Calculated properties

| formula | space group | system | method | remark | result |
|---|---|---|---|---|---|
| BiInTe2 | R3m | - | r²SCAN+SOC | The undoped crystal's own electrons and holes change the coefficient by 10 μV/K or more up to 10²⁰ per cm³ at 300 K, up to 10²⁰ at 600 K and up to 10²⁰ at 900 K, and the second set's often at heavier doping and lower temperature too. Those values hang on the overlap, and on giving electrons and holes the same relaxation time. r2SCAN can close a real gap. HSE06 gives these bands no gap | relaxation-time-normalized electrical conductivity of the undoped crystal parallel to the a axis at 300 K 10 ×10¹⁸ per Ω m s; relaxation-time-normalized electrical conductivity of the undoped crystal parallel to the a axis at 600 K 14 ×10¹⁸ per Ω m s; relaxation-time-normalized electrical conductivity of the undoped crystal parallel to the a axis at 900 K 22 ×10¹⁸ per Ω m s; σ_cc/τ at zero doping and T = 300 K 17 ×10¹⁸ per Ω m s; σ_cc/τ at zero doping and T = 600 K 25 ×10¹⁸ per Ω m s; σ_cc/τ at zero doping and T = 900 K 36 ×10¹⁸ per Ω m s |
| MgZnSe2 | Pmc21 | at 300 K | r²SCAN+rVV10 | - | phonon thermal conductivity in the a direction inside one 100 nm grain 7.2 W/m·K; single-grain lattice thermal conductivity κ_l (b axis, 100 nm grain) 5.2 W/m·K; c-axis lattice thermal conductivity of a single 100 nm grain 5.6 W/m·K |